DFT results

| crystal | system | functional | remark | Cu 2p3/2 relative binding energy (substrate line set to zero) [eV] |
|---|---|---|---|---|
| clean Cu₂O(111) | surface Cu atom (bonded to O, and to Cl of the adsorbate; 0.7 Å below the adsorbate-free surface's top heavy atom) beside reacted SiH2Cl2 (split into ClH2Si (on Cu and O) and Cl (on Cu)), θ = 0.81 nm⁻² | HSE06 ΔSCF on r2SCAN+rVV10 geometries | its lab check passed, but had no case like this; another termination may be more stable; the surface is metastable, as it has a lower form; includes a rearrangement of the slab; other products may be lower; less sure for a transition metal in a compound | 0.35 |